Calculated properties

Q: What does r²SCAN give for an In atom (neighbours O at 2.12, 2.17, 2.20, 2.22, 2.23 and 2.29 Å; nearest metal Ga at 3.03 Å; 4.52 Å from the defect) at an O vacancy with one H 2.8 Å away (charge 0; as H on metal; the missing O was bonded to 1 Ga and 3 Zn; the metals nearest to the vacant site are Zn at 1.9 Å, In at 2.2 Å, Zn at 2.6 Å, Zn at 2.7 Å and Zn at 3.1 Å) in a-InGaZnO4 obtained at a quenching rate of 3 K ps⁻¹ (remark: a learned potential made the glass; it may ionize in a larger cell; this form is never the stable one in HSE06)?
A: The spin-up minus spin-down s-electron count in the atomic PAW sphere is 0.004 electrons, the p-electron spin moment of the atom within its PAW sphere is 0.000 electrons and the l = 2 spin population in the atom's PAW augmentation sphere is 0.000 electrons.